Formula, Space group, System, Functional, Remark, Result
Ag4Co, I4/m, -, EAM (force field), -, lowest q = 0 optical phonon frequency ν_opt (minus sign if imaginary) 86.94 1/cm
Ga2S2Se, Cc, -2% biaxial strain in the (001) plane, HSE, -, lowest q = 0 optical phonon frequency ν_opt (minus sign if imaginary) 64.86 1/cm
InGa3SbAs3, Amm2, at 2 GPa, GGA-PBEsol, -, lowest q = 0 optical phonon frequency ν_opt (minus sign if imaginary) 41.23 1/cm
ScInGaAl, Pmmm, -, r²SCAN, -, lowest q = 0 optical phonon frequency ν_opt (minus sign if imaginary) 108.7 1/cm
Nb4InC2Te, P-6m2, -, GGA-PBEsol, -, lowest q = 0 optical phonon frequency ν_opt (minus sign if imaginary) 68.63 1/cm; ab-plane electron-phonon resistivity at 300 K 29.15 μΩ cm; phonon-limited resistivity along the c axis at 300 K 134.9 μΩ cm; dimensionless electron–phonon coupling λel-ph 0.542; mean free path le of conduction electrons at 300 K 3.871 nm
MnCo2Ga3, P4/mmm, -, r²SCAN, -, lowest q = 0 optical phonon frequency ν_opt (minus sign if imaginary) 109.3 1/cm
Zr6RuIn2, P-62m, -, GGA-PBEsol, -, lowest q = 0 optical phonon frequency ν_opt (minus sign if imaginary) 71.99 1/cm
MoSSe, P3m1, -, GFN1-xTB (tight binding), doubtful: it relaxed to a cell whose proportions differ from the given one's by over 8%, lowest q = 0 optical phonon frequency ν_opt (minus sign if imaginary) 12.44 1/cm
MgNb2Ti, P4/mmm, lattice fixed to that of MgZr2Ti, HSE, -, lowest q = 0 optical phonon frequency ν_opt (minus sign if imaginary) 92.66 1/cm
BaYZn, P4/mmm, -, PET-MAD-S 1.6 (machine-learned potential), -, lowest q = 0 optical phonon frequency ν_opt (minus sign if imaginary) 37.58 1/cm
Lu3Y2GaN6, P-6m2, -, GGA-PBEsol, -, lowest q = 0 optical phonon frequency ν_opt (minus sign if imaginary) 72.28 1/cm
NaAgGa2S4, I-42m, -, GGA-PBEsol, -, lowest q = 0 optical phonon frequency ν_opt (minus sign if imaginary) 53.88 1/cm
Hf2GaBi3, P-4m2, biaxially strained by -1.5% in the (001) plane, GGA-PBEsol, -, lowest q = 0 optical phonon frequency ν_opt (minus sign if imaginary) 62.63 1/cm
Sn4S2Se5Te, P3m1, -, rVV10, -, lowest q = 0 optical phonon frequency ν_opt (minus sign if imaginary) 15.48 1/cm
W2TaB2, P4/mbm, -, SevenNet-0 (machine-learned potential), -, lowest q = 0 optical phonon frequency ν_opt (minus sign if imaginary) 70.42 1/cm
RuRh3, Pmmm, -, PET-MAD-S 1.6 (machine-learned potential), -, lowest q = 0 optical phonon frequency ν_opt (minus sign if imaginary) 139.8 1/cm
TiRuRhGe, F-43m, -, HSE12, -, lowest q = 0 optical phonon frequency ν_opt (minus sign if imaginary) 60.47 1/cm
WC-type ZrS, P-6m2, "+2% biaxial strain in the (10-10) plane, other dimensions held", HSE, -, lowest q = 0 optical phonon frequency ν_opt (minus sign if imaginary) 286.8 1/cm
Be3HgS4, Cmmm, -, GGA-PBEsol, -, lowest q = 0 optical phonon frequency ν_opt (minus sign if imaginary) -306.3 1/cm
skippenite (Bi2Se2Te), R-3m, +3.6% shear strain between [1-100] and [11-20], PET-OMat-S+D3(BJ) (machine-learned potential), -, lowest q = 0 optical phonon frequency ν_opt (minus sign if imaginary) 40.09 1/cm
Ca4BiTe2Br, I4/mmm, P = 2 GPa, PBEsol0, -, lowest q = 0 optical phonon frequency ν_opt (minus sign if imaginary) 51.29 1/cm
Sn3SiGe4, Cm, P = 1.5 GPa, r²SCAN, -, lowest q = 0 optical phonon frequency ν_opt (minus sign if imaginary) 35.23 1/cm
Ta2CdC, P63/mmc, -, GGA-PBEsol, -, lowest q = 0 optical phonon frequency ν_opt (minus sign if imaginary) 46.73 1/cm; ab-plane electron-phonon resistivity at 300 K 43.54 μΩ cm; phonon-limited resistivity along the c axis at 300 K 34.18 μΩ cm; dimensionless electron–phonon coupling λel-ph 0.247; mean free path le of conduction electrons at 300 K 8.373 nm
Mg4HgSTe4, R3m, on the lattice of Cd4HgSTe4, r²SCAN, -, lowest q = 0 optical phonon frequency ν_opt (minus sign if imaginary) 21.36 1/cm
MnWF6, R-3, -, PET-OMat-S (machine-learned potential), -, lowest q = 0 optical phonon frequency ν_opt (minus sign if imaginary) 61.82 1/cm
Hf2SnSSe5, Cm, uniaxially strained by +1% along [010], rVV10, -, lowest q = 0 optical phonon frequency ν_opt (minus sign if imaginary) 36.85 1/cm
AlZn3, R-3m, +3% biaxial strain in the (0001) plane, GGA-PBEsol, -, lowest q = 0 optical phonon frequency ν_opt (minus sign if imaginary) 79.65 1/cm
MoAlB4, P6/mmm, uniaxially strained by -1.6% along [1-100], HSE, -, lowest q = 0 optical phonon frequency ν_opt (minus sign if imaginary) 132.4 1/cm
scheelite-type LaAsO4, -, -, PET-OMAD-S (machine-learned potential), -, lowest q = 0 optical phonon frequency ν_opt (minus sign if imaginary) 35.31 1/cm
ZnAl2Se4, P-42m, -, PBEsol+U, -, lowest q = 0 optical phonon frequency ν_opt (minus sign if imaginary) 80.96 1/cm; mean high-frequency relative permittivity 6.604; long-wavelength index of refraction (isotropic average) 2.570; signed birefringence (nε − nω) -0.001
SrCaNCl, R-3m, -, r²SCAN+D4, -, lowest q = 0 optical phonon frequency ν_opt (minus sign if imaginary) 55.81 1/cm; mean high-frequency relative permittivity 4.325; long-wavelength index of refraction (isotropic average) 2.080; signed birefringence (nε − nω) -0.089
Al2In2PAsSb2, Cm, uniaxially strained by -1.5% along [100], r²SCAN, -, lowest q = 0 optical phonon frequency ν_opt (minus sign if imaginary) 38.17 1/cm